formula & case & theory & remark & shortest bond length Ni-Si [Å] & longest bond length Ni-Si [Å] & bond length Ni-Cl (to the adsorbate) [Å] \\
\hline
NiSi(010) (clean surface, Pnma indexing, b = shortest axis) & surface Ni atom (bonded to 4 Si, and to Cl of the adsorbate; 0.2 Å above the adsorbate-free surface's top heavy atom; one of 2 alike) beside intact adsorbed GeCl4, coverage 0.89 × 10¹⁴ cm⁻² & r2SCAN+rVV10 & the thin slab distorts; the surface is metastable, as it has a lower form; partly dissociated, with a bond stretched by over 18%; at best metastable, as a reacted form is lower & 2.26 & 2.36 & 2.30 \\